First-principles data

crystal	symmetry	method	result
silver osmium bromide (Ag2OsBr6)	R-3, No. 148	r2SCAN+rVV10	maximum local moment m_max 1.14 μ_B; magnetisation μ0M 0.00 T
copper manganese chromium oxide (Cu7MnCr8O32)	P-1, No. 2	r2SCANh	maximum local moment m_max 4.08 μ_B; magnetisation μ0M 0.21 T; magnetic energy difference ΔE = E_other − EFM (lowest-energy other order) -1 meV per magnetic atom